When Nb2Mn3Te in C2 is calculated with r2SCAN, the average volume per atom is 16.0 A^3/atom. When SrInAlO<sub>4</sub> in Pna2<sub>1</sub>, orthorhombic is calculated with r2SCAN, the average volume per atom is 14.9 A^3/atom. We ran r2SCAN on RaAg<sub>2</sub>F<sub>8</sub> in I-4, tetragonal and found that its average volume per atom is 16.3 A^3/atom. When Sc<sub>3</sub>InN<sub>4</sub> in Pm-3m, cubic is calculated with r2SCAN, the average volume per atom is 11.7 A^3/atom. When LiAgGeO<sub>2</sub> in Iba2, orthorhombic is calculated with r2SCAN, the average volume per atom is 13.5 A^3/atom. We ran r2SCAN on GaSi3N5 in P21 and found that its average volume per atom is 10.6 A^3/atom. We ran r2SCAN on orthorhombic Ge2ScW in Pnma and found that its average volume per atom is 17.3 A^3/atom. When NbVO<sub>5</sub> in Pc, monoclinic is calculated with r2SCAN, the average volume per atom is 11.8 A^3/atom. We ran r2SCAN on HfTaN3 in Ibca and found that its average volume per atom is 12.1 A^3/atom. When Zn<sub>3</sub>InBi<sub>3</sub> in P-1, triclinic is calculated with r²SCAN+rVV10, the average volume per atom is 25.4 A^3/atom. When BaMnIn3 in Pm-3m is calculated with r2SCAN, the average volume per atom is 28.4 A^3/atom. We ran r²SCAN+rVV10 on Sc2RuCd in Fm-3m and found that its average volume per atom is 18.4 A^3/atom.